Computed values

compound & space group & case & method & remark & result \\
\hline
MgCdInAsSe2 & P63mc & (20-21) surface & r2SCAN & may be polar & surface energy per unit area 0.53 J/m2 \\
AlLiGe$_2$Si$_7$As$_2$ & R3m, rhombohedral & - & r2SCAN & - & K$_0$ 65 GPa \\
Sb4TeS5 & Pmn21 & carriers: electrons & HSE06 without spin-orbit coupling, over all directions & - & effective mass of electrons 0.48 m0 \\
Re$_2$CrMgLi$_2$B$_6$P$_{12}$ & Cmc2$_1$, orthorhombic & - & HSE06 & - & magnetic moment 0.00 μB per atom \\
PtZnTeO$_6$(110) surface & P4$_2$nm, tetragonal & - & r2SCAN & - & surface energy per unit area 1.27 J/m2 \\
TiMoN2 & Pmmn & - & r2SCAN & - & magnetic moment 0.00 μB per atom \\
CaTi2SnO6 & Cmc21 & - & r2SCAN & - & calculated density 4.74 g/cc; cohesive energy per atom 6.10 eV/atom \\
Be$_2$SiO$_4$(110) surface & I$\bar{4}$2d, tetragonal & - & r2SCAN & - & valence band maximum below the vacuum level 8.90 eV \\
Al$_3$CdCuSb$_2$Te$_3$ & Imm2, orthorhombic & temperature: 300 & Boltzmann equation in r2SCAN+rVV10 & - & Tr(κ$_L$)/3 at 300 K from DFT (r2SCAN) and the Boltzmann transport equation 4.23 W/(m·K); lowest directional κ$_L$ at 300 K (r2SCAN+vdW) 2.23 W/(m·K); ratio of the largest to the smallest principal lattice thermal conductivity at 300 K in r2SCAN with van der Waals interactions 2.4; mean phonon Γ/ω (r2SCAN+vdW, 300 K) 1.5 %; off-diagonal fraction κ$_{OD}$/κ$_L$ at 300 K (BTE, r2SCAN) 1.65 % \\
AlYB$_4$ & Pbam, orthorhombic & - & r2SCAN+rVV10 & - & calculated density 4.34 g/cc; decomposition energy ΔE$_d$ (compound minus competing phases) 7 meV/atom; cohesive energy per atom 6.10 eV/atom; DOS(E$_F$) 0.12 per eV per atom \\
Sb2SeS2 & Pnma & carriers: electrons & HSE06 with spin-orbit coupling where it matters, at 300 K & - & HSE06 electron DOS mass 0.94 m0 \\
Sr6V5MoO18 & P-3m1 & - & r2SCAN & the magnetic order is undecided & magnetic moment 0.02 μB per atom \\
Mg$_{14}$Sc$_2$N$_3$ & P$\bar{3}$m1, trigonal & - & PBEsol & - & V/N 18.9 Å^3/atom \\
V$_4$LaCa$_3$O$_{12}$ & Im$\bar{3}$, cubic & - & r2SCAN & - & maximum local magnetic moment 0.90 μB; saturation magnetisation μ_0M_s 0.00 T; magnitude of the spin polarisation P at the Fermi energy 0.00 %; FM stabilisation energy against the most favourable competing order -17 meV per magnetic atom \\
orthorhombic ZnSiN$_2$ & - & - & r2SCAN & - & calculated E$_g$ (direct) 4.15 eV \\
CaLi$_2$Ge$_2$Te$_4$ & R$\bar{3}$m, rhombohedral & - & r2SCAN+rVV10 & without LO-TO splitting & highest Γ-point phonon frequency 320 cm^-1 \\